DFT results

Q: What does r2SCAN+U give for ferric orthophosphate-II?
A: The density ρ is 3.85 g/cm3 and the decomposition energy (negative if stable) is -21 meV per atom.
When it is measured, the density is 3.84 g/cm³ (FePO4-II (high-pressure phase)).

Task: estimate the isotropic Eliashberg theory in r2SCAN result for Y3Pd2 [R-3].
Answer: isotropic Eliashberg T_c (r2SCAN, SOC-corrected where applicable) 2.2 K

Task: estimate the Boltzmann equation in r2SCAN+U result for CuGaF6 [R-3].
Answer: relative contribution of phonon coherences to the lattice thermal conductivity at room temperature (BTE, r2SCAN+U) 2.53 % and mean phonon Γ/ω at room temperature (r2SCAN+U BTE) 1.65 %

Task: estimate the phonons alone in r2SCAN, at 300 K result for Sr2Zn3In [Cm].
Answer: conduction-electron mean free path at room temperature calculated with r2SCAN plus any correction for spin-orbit interaction 6.0 nm and phonon contribution to the electrical resistivity at room temperature at the r2SCAN level, with any spin-orbit coupling (SOC) correction included 46.43 μΩ-cm